Computed values

[HSE06 on r2SCAN geometries] amorphous InGaZnO4, O atom (bonded to 2 Ga and 1 Zn; 3.53 Å from the defect) at interstitial H (charge -1; as H on metal; nearest metals Zn at 1.6 Å, Ga at 1.7 Å, Zn at 3.0 Å, Zn at 3.2 Å and Ga at 3.3 Å) (remark: such values missed their lab check; a learned potential made the glass; usually not the lowest form at this charge): oxygen-17 quadrupolar coupling C_Q = 4.27 MHz